{"formula": "HfFeNiSi2", "sg": "I-4m2", "xc": "DFT (PBEsol)", "remark": "without LO-TO splitting", "highest-frequency Γ mode without LO–TO splitting [cm-1]": 529}
{"formula": "W6Ag", "sg": "R-3", "xc": "PET-OMAD-S (machine-learned potential)", "remark": "without LO-TO splitting", "highest-frequency Γ mode without LO–TO splitting [cm-1]": 197}